First-principles data

Calculations on a (121)-oriented Nb5MoBiSb surface [Pmm2, orthorhombic] with DFT-r2SCAN yield a surface energy of 1.98 J/m².
Calculations on the (12-31) surface of PdS2O7 [P63/m] with r2SCAN+rVV10 (remark: perhaps lowered by a distortion) yield a surface energy of 0.32 J/m².
With r2SCAN+U, we obtain for a (001)-oriented Rb3Cu2O5 surface [Cmcm, orthorhombic] a surface energy of 0.21 J/m².
With r2SCAN+rVV10, we obtain for the (100) surface of Th3As4 [I-43d] (remark: may be polar) a surface energy of 1.36 J/m².
Calculations on a (100)-oriented Cs3MnCl5 surface [I4/mcm, tetragonal] with r2SCAN+U yield a surface energy of 0.16 J/m².
With DFT-r2SCAN, we obtain for a (111)-oriented MnOs2O6 surface [C2/m, monoclinic] a surface energy of 1.67 J/m².
With DFT-r2SCAN, we obtain for the (20-1) surface of SrCaCoN2 [C2/m] a surface energy of 0.67 J/m².
Calculations on a (111)-oriented MoCrRu4ZnAl surface [P4/mmm, tetragonal] with DFT-PBEsol yield a surface energy of 2.87 J/m².
With DFT-r2SCAN, we obtain for a (112)-oriented Ba2LaF7 surface [Immm, orthorhombic] a surface energy of 0.53 J/m².
Calculations on a (110)-oriented LiBe4In4Al5Si6N20 surface [Pc, monoclinic] with DFT-r2SCAN (remark: perhaps lowered by a distortion) yield a surface energy of 2.23 J/m².
With DFT-r2SCAN, we obtain for the (411) surface of bcc Fe [Im-3m] a surface energy of 2.58 J/m². When Fe (δ, Im-3m) is measured, the mean surface energy is 2.08 J/m² (polycrystal).
With DFT-r2SCAN, we obtain for a (20-25)-oriented ScTiMn4 surface [R3m, rhombohedral] a surface energy of 1.94 J/m².
With r2SCAN+U, we obtain for a (0001)-oriented Ba8Mn3Os4WO24 surface [R-3m, rhombohedral] a surface energy of 1.20 J/m².
With DFT-r2SCAN, we obtain for a (100)-oriented MnRhB surface [Pnma, orthorhombic] a surface energy of 2.02 J/m².
With DFT-r2SCAN, we obtain for a (311)-oriented Li8O(SO4)3 surface [Fm-3c, cubic] (remark: perhaps lowered by a distortion) a surface energy of 0.22 J/m².
With DFT-r2SCAN, we obtain for a (302)-oriented BaGd2O4 surface [Pnma, orthorhombic] a surface energy of 1.04 J/m².